DFT results

Calculations on ZrHf₂C₂ (space group R3̄m) with DFT (r2SCAN) yield a quadrupole coupling size (Zr) of 1.54 MHz, a highest NQR line (Zr) of 0.463 MHz, a field gradient Vzz (C) of 0.42 ×10²¹ V/m² and a field gradient's asymmetry (C) of 0.00.
Calculations on OsAgAc₂O₈ (space group P1̄) with DFT (r2SCAN) yield a unscreened plasma energy of free electrons of 2.00 eV, a least unscreened plasma energy over polarisations of 0.83 eV, a lowest plasmon of 1.03 eV, an interband onset of 0.78 eV, a width of clear window above plasmon of 0.00 eV and a sunlight absorbed by an opaque piece of 68 %.
With DFT (r2SCAN), we obtain for Cs2GaF5 (space group P4/mmm) a mean electron effective mass of 0.57 m_e.
With r²SCAN+rVV10, we obtain for BeHgTe₂ (space group Cm) a hole mass (along b) of 0.13 m_e, a hole mass (at 23° from the normal to the ab plane) of 0.54 m_e and a hole mass (at 23° from a) of 3.7 m_e.
With DFT (r2SCAN), we obtain for MoTi₈Sb₂ (space group Immm) a formation energy of -0.27 eV/atom.
Calculations on Ti5Zn (space group P-62m) with DFT (r2SCAN) yield a states at the Fermi level per eV per atom of its element (Ti 3d) of 0.50 and a states at the Fermi level per eV per atom of its element (Zn 3d) of 0.011.
Calculations on TiGe₂O₆ (space group C2/c) with DFT (r2SCAN) yield an elastic constant (C44) of 50.7 GPa, an elastic constant (C55) of 57.9 GPa, an elastic constant (C66) of 65.4 GPa, an elastic constant (C15) of 13.4 GPa, an elastic constant (C25) of -4.1 GPa and an elastic constant (C35) of -1.6 GPa.
With DFT (r2SCAN), we obtain for InPtNiZr (space group F4̄3m) a states at the Fermi level per eV per atom of its element (Zr 4d) of 0.83, a states at the Fermi level per eV per atom of its element (Ni 3d) of 0.90, a states at the Fermi level per eV per atom of its element (Pt 5d) of 0.34, a states at the Fermi level per eV per atom of its element (In 5s) of 0.033 and a states at the Fermi level per eV per atom of its element (In 5p) of 0.37.
Calculations on recoil-free γ-ray resonance absorption by iridium-193 in SnGa₂Ir (space group Cmcm) with DFT (r2SCAN) yield an isomer shift against Ir metal (Ir) of -0.16 mm/s.
With r²SCAN+U, we obtain for CuMg14CoO16 (space group Pmmm) a field gradient Vzz (Cu) of -18.7 ×10²¹ V/m², a field gradient's asymmetry (Cu) of 0.89, a quadrupole coupling size (Cu) of 99.5 MHz, a highest NQR line (Cu) of 55.9 MHz, a field gradient Vzz (Co) of 10.2 ×10²¹ V/m² and a field gradient's asymmetry (Co) of 0.39.
Calculations on NiPSe (space group Pmn2₁) with DFT (r2SCAN) yield an electrons per atom (filled shells, P 3p) of 3.4, a band centre from the Fermi level (filled shells, P 3p) of -4.42 eV, an electrons per atom (filled shells, Ni 3d) of 8.7, a band centre from the Fermi level (filled shells, Ni 3d) of -2.89 eV, an electrons per atom (filled shells, Se 4p) of 4.3 and a band centre from the Fermi level (filled shells, Se 4p) of -4.54 eV.
With DFT (r2SCAN), we obtain for Cu₃Ca₄Ge (space group Pmm2) an interband ε2 (0.5 eV) of 60, an interband ε2 (0.75 eV) of 38, an interband ε2 (1 eV) of 22, an interband ε2 (1.25 eV) of 16, an interband ε2 (1.5 eV) of 16 and an interband ε2 (2 eV) of 10.
Calculations on Pt₂Te (space group C2/m) with DFT (r2SCAN) yield an electrons per atom (filled shells, Pt 5d) of 9.0, a band centre from the Fermi level (filled shells, Pt 5d) of -3.20 eV, an electrons per atom (filled shells, Te 5s) of 1.8, a band centre from the Fermi level (filled shells, Te 5s) of -12.33 eV, an electrons per atom (filled shells, Te 5p) of 3.9 and a band centre from the Fermi level (filled shells, Te 5p) of -4.69 eV.
With DFT (r2SCAN), we obtain for InNi₂Ce₂ (space group P4/mbm) an elastic constant (C11) of 127 GPa, an elastic constant (C12) of 71.9 GPa, an elastic constant (C13) of 75.9 GPa, an elastic constant (C33) of 113 GPa, an elastic constant (C44) of 39.9 GPa and an elastic constant (C66) of 45.2 GPa.
Calculations on Ga₂Pt₂Ba (space group P4/nmm) with DFT (r2SCAN) yield a reflectance (450 nm) of 44 %, a reflectance (550 nm) of 60 %, a reflectance (633 nm) of 66 % and a reflectance (650 nm) of 66 %.
Calculations on Zn₁₅Cu₂Ca₂ (space group R3̄m) with DFT (r2SCAN) yield an absorption of a small sphere in water (400 to 700 nm) of 13 μm²/μm³ and an absorption of a small sphere in water (700 to 1350 nm) of 3.1 μm²/μm³.